formula & functional & result \\
\hline
(10-15) ruthenium grain boundary decorated with S in interstitial void 2 and on the loosely packed Ru site plus C on the tightly packed Ru site & PET-MAD (a learned potential) & E$_{seg}$ per defect -0.661 eV; boundary energy γ 0.714 J m⁻²; excess volume per unit grain boundary area 1.09 Å \\
Σ13(510) grain boundary in molybdenum with one carbon atom occupying interstice 3 and another replacing the host atom at the compressed site & PET-MAD (a learned potential) & E$_{seg}$ per defect -1.85 eV; boundary energy γ -0.654 J m⁻²; excess volume per unit grain boundary area 0.494 Å \\
Cu Σ5(310) grain boundary with S at interstitial site 2 & LDA (SIESTA, on a learned potential's structure, single-ζ) & area-specific resistance (ASR) 0.9091 fΩ m² \\
Si(III)-O-Si(IV) migration pathway for silicon at the SiO$_{2}$/Si(001) interface (model A, across 1, Si-O-Si = 118°) & PET-MAD (a learned potential) & E$_{form}$ vs. the atom in crystalline Si 4.33 eV; energy barrier for the hop 0.843 eV \\